## bare GaAs (110) substrate, surface As atom (bonded to Ga, and to F and Cl of the adsorbate; 2.0 Å above the adsorbate-free surface's top heavy atom) beside reacted ClF3 (split into Cl (on As), F (on As) and 2 × F (on Ga)), surface coverage 0.74 nm⁻²
PBEsol ΔSCF on r2SCAN+rVV10 geometries results
remark: its lab check passed, but had no case like this; other products may be lower
arsenic 3d5/2 core-electron binding energy shift (ΔCEBE) from the same level in the substrate: 2.00 eV